DFT results

crystal	method	remark	hop frequency per pathway in the easiest direction at 25 °C [s⁻¹]	hop frequency per pathway in the easiest direction at 100 °C [s⁻¹]	hop frequency per pathway in the easiest direction at 250 °C [s⁻¹]
isolated Co(ads) on biaxially strained Ir(111) (ε = −3%, compressive)	transition-state theory on RPBE with r2SCAN+rVV10's prefactor	not checked against measurements	3.8e+09	1.3e+10	5.7e+10